- Ga4In2Te3S3, two-dimensional structure: r2SCAN+D3(BJ) (remark: doubtful) valence band maximum below the vacuum level 5.8 eV
- Bi2SSeI2 (#6), two-dimensional structure, number of layers: 2: r2SCAN+rVV10 (remark: doubtful) valence band maximum below the vacuum level 6.2 eV
- (11-20)-oriented InCdPSe surface (#160), film thickness 10.5 Å: vdW-DF valence band maximum below the vacuum level 5.5 eV
- RbScHgBr6 (P312), (11-20) surface, 7.1 Å film: r2SCAN valence band maximum below the vacuum level 7.3 eV
- GaNbF6, film, in (001) orientation,, ca. 13 Å thick, in the ordered crystal's own setting, outermost F sites occupied by Cl: r2SCAN valence band maximum below the vacuum level 7.5 eV
- ErSeO3Cl (Pnma), (010) surface, 3.5 Å film: HSEsol valence band maximum below the vacuum level 8.1 eV
- (001)-oriented tin(II) sulfide surface (#19), film thickness 8.3 Å: HISS (remark: doubtful: the cells may differ in a second way, such as a distortion that only some of them made, so their differences needn't come from the stated change) valence band maximum below the vacuum level 5.6 eV [experiment: SnS (Pnma): ionisation energy = 4.71 eV (single crystal, 300 K, XPS)]
- BaTiO3 (C2/c), (001) surface, 8.9 Å film: PBEsol valence band maximum below the vacuum level 5.6 eV